At the HISS level, a Sn atom occupying an Ir lattice site (Sn(Ir)) in trigonal scandium iridium telluride (Sc₆IrTe₂) [P31m, #157] (1 in 6) shows an electronic density of states near the Fermi level (within about 0.4 eV) of 0.660 states/eV per atom. At the HSE12s level, monoclinic tantalum niobium molybdenum phosphide (TaNbMoP₃) [Cm, #8] shows an electronic density of states near the Fermi level (within about 0.4 eV) of 0.331 states/eV per atom.